r²SCAN+rVV10 run on BiGaTe [Cm] finished: density of states effective mass of holes = 0.82 m_e, effective density of states at the valence band edge at 300 K = 1.9e+19 cm⁻³, energy spacing of the two uppermost valence bands = 0.49 eV
r²SCAN+rVV10 run on C₆H₈KNO₄ [C2/c] finished: density of states effective mass of holes = 16 m_e, effective density of states at the valence band edge at 300 K = 1.7e+21 cm⁻³, energy spacing of the two uppermost valence bands = 0.00 eV
r²SCAN+rVV10 run on Ta₃SCl₇ [Cm] finished: density of states effective mass of holes = 14 m_e, effective density of states at the valence band edge at 300 K = 1.4e+21 cm⁻³, energy spacing of the two uppermost valence bands = 0.04 eV
r²SCAN+rVV10 run on Bi5Nb3O15 [Pnc2] finished: density of states effective mass of holes = 6.2 m_e, effective density of states at the valence band edge at 300 K = 3.9e+20 cm⁻³, energy spacing of the two uppermost valence bands = 0.00 eV
r²SCAN+rVV10 run on LiSiH6I [P1] finished: density of states effective mass of holes = 17 m_e, effective density of states at the valence band edge at 300 K = 1.8e+21 cm⁻³, energy spacing of the two uppermost valence bands = 0.00 eV
r²SCAN+rVV10 run on C₂₂H₂₆CdN₄O₆ [C2] finished: density of states effective mass of holes = 6.7 m_e, effective density of states at the valence band edge at 300 K = 4.3e+20 cm⁻³, energy spacing of the two uppermost valence bands = 0.03 eV
r²SCAN+rVV10 run on AuAsSe [Pca2₁] finished: density of states effective mass of holes = 1.6 m_e, effective density of states at the valence band edge at 300 K = 5.1e+19 cm⁻³, energy spacing of the two uppermost valence bands = 0.33 eV
r²SCAN+rVV10 run on Cs₂MgZnP₂ [Ibam] finished: density of states effective mass of holes = 2.9 m_e, effective density of states at the valence band edge at 300 K = 1.2e+20 cm⁻³, energy spacing of the two uppermost valence bands = 0.00 eV
r²SCAN+rVV10 run on ThS₃ [P2₁/m] finished: density of states effective mass of holes = 4.2 m_e, effective density of states at the valence band edge at 300 K = 2.2e+20 cm⁻³, energy spacing of the two uppermost valence bands = 0.05 eV
r²SCAN+rVV10 run on LiIn(IO3)4 [P-1] finished: density of states effective mass of holes = 5.3 m_e, effective density of states at the valence band edge at 300 K = 3.1e+20 cm⁻³, energy spacing of the two uppermost valence bands = 0.14 eV
r²SCAN+rVV10 run on AgMgBr₄ [P1̄] finished: density of states effective mass of holes = 5.3 m_e, effective density of states at the valence band edge at 300 K = 3e+20 cm⁻³, spacing between the uppermost valence band and the next one of like spin = 0.02 eV
r²SCAN+rVV10 run on o'-P2O5 [Pnma] finished: density of states effective mass of holes = 9.9 m_e, effective density of states at the valence band edge at 300 K = 7.8e+20 cm⁻³, energy spacing of the two uppermost valence bands = 0.00 eV
r²SCAN+rVV10 run on WO(Se₂O₅)(SeO₃) [Cc] finished: density of states effective mass of holes = 10 m_e, effective density of states at the valence band edge at 300 K = 8.5e+20 cm⁻³, energy spacing of the two uppermost valence bands = 0.00 eV
r²SCAN+rVV10 run on MnPSe3 [C2/m] finished: density of states effective mass of holes = 1.9 m_e, effective density of states at the valence band edge at 300 K = 6.6e+19 cm⁻³, spacing between the uppermost valence band and the next one of like spin = 0.16 eV
r²SCAN+rVV10 run on SrSb₂O₄ [C2/m] finished: density of states effective mass of holes = 2.6 m_e, effective density of states at the valence band edge at 300 K = 1.1e+20 cm⁻³, energy spacing of the two uppermost valence bands = 0.11 eV
r²SCAN+rVV10 run on AgUBr5 [C2/c] finished: density of states effective mass of holes = 4.0 m_e, effective density of states at the valence band edge at 300 K = 2e+20 cm⁻³, spacing between the uppermost valence band and the next one of like spin = 0.01 eV, separation of the valence-band edges of the two spin channels = 0.73 eV
r²SCAN+rVV10 run on C₆H₈BKN₄ [Cmc2₁] finished: density of states effective mass of holes = 15 m_e, effective density of states at the valence band edge at 300 K = 1.5e+21 cm⁻³, energy spacing of the two uppermost valence bands = 0.00 eV
r²SCAN+rVV10 run on YIn4Br7 [C2/m] finished: density of states effective mass of holes = 2.0 m_e, effective density of states at the valence band edge at 300 K = 7e+19 cm⁻³, energy spacing of the two uppermost valence bands = 0.61 eV
r²SCAN+rVV10 run on C₁₄H₁₈N₂O₅Zn [C2/c] finished: density of states effective mass of holes = 6.2 m_e, effective density of states at the valence band edge at 300 K = 3.9e+20 cm⁻³, energy spacing of the two uppermost valence bands = 0.02 eV
r²SCAN+rVV10 run on ScPaBr₆ [C2/m] finished: density of states effective mass of holes = 4.5 m_e, effective density of states at the valence band edge at 300 K = 2.4e+20 cm⁻³, spacing between the uppermost valence band and the next one of like spin = 0.42 eV
r²SCAN+rVV10 run on VS₂ [Fmm2] finished: density of states effective mass of holes = 1.3 m_e, effective density of states at the valence band edge at 300 K = 3.9e+19 cm⁻³, spacing between the uppermost valence band and the next one of like spin = 0.82 eV
r²SCAN+rVV10 run on PuSe₂IBr [P1̄] finished: density of states effective mass of holes = 9.8 m_e, effective density of states at the valence band edge at 300 K = 7.7e+20 cm⁻³, spacing between the uppermost valence band and the next one of like spin = 0.08 eV
r²SCAN+rVV10 run on PbLaO₂(NO₃) [Cm] finished: density of states effective mass of holes = 2.9 m_e, effective density of states at the valence band edge at 300 K = 1.3e+20 cm⁻³, energy spacing of the two uppermost valence bands = 0.74 eV
r²SCAN+rVV10 run on SrCaI₂Br₂ [C2/m] finished: density of states effective mass of holes = 1.2 m_e, effective density of states at the valence band edge at 300 K = 3.4e+19 cm⁻³, energy spacing of the two uppermost valence bands = 0.24 eV